Calculated properties

compound; case; method; remark; core-level Ga 2p binding-energy shift (relative to its element's mean in the defect-free film) [eV]
amorphous InGaZnO4; "Ga atom (with a share of the trapped electrons; neighbours O at 1.90, 1.90 and 1.91 Å; nearest metal Zn at 2.49 Å; 1.42 Å from the defect) at an O vacancy (charge 0; the missing O was bonded to 2 Ga and 2 Zn; nearest metals Ga at 1.4 Å, Zn at 1.6 Å, Zn at 2.3 Å, Ga at 2.4 Å and Zn at 3.5 Å)"; HSE06 ΔSCF on r2SCAN geometries; "not checked against measurements; a learned potential made the glass"; -0.38